Computed values

* amorphous InGaZnO4 (cooled at 3 K/ps), In atom (bonded to 6 O; 3.15 Å from the defect) at interstitial H (charge -1; as H on metal; nearest metals In at 1.8 Å, Zn at 1.9 Å, Zn at 2.1 Å, Zn at 2.3 Å and In at 3.2 Å): LAK on r²SCAN geometries (remark: such values missed their lab check, which had only other elements; a learned potential made the glass; usually not the lowest form at this charge; includes a lasting rearrangement of the glass) ¹¹⁵In NQCC (C_Q) -167 MHz